Calculated properties

- MgPbSe<sub>2</sub> (space group R3m): r2SCAN calculated minimum vertical band gap 1.870 eV
- Hf<sub>3</sub>Si<sub>3</sub>N<sub>8</sub> (space group P31c): PET-OMAD-S (machine-learned potential) (remark: without LO-TO splitting) highest optical phonon frequency at Γ 944 1/cm
- willemite-II Si<sub>3</sub>N<sub>4</sub> (space group I-43d), uniaxially strained by -1.2% along [111]: GFN1-xTB (tight binding) energy difference ΔE with respect to the unstrained lattice 1.543 meV/atom, applied uniaxial stress (σ > 0 for tension) -3.970 GPa
- PtSSe, sheet, +1.6% biaxial strain in its plane: MS2 (remark: doubtful) ionization energy 5.83 eV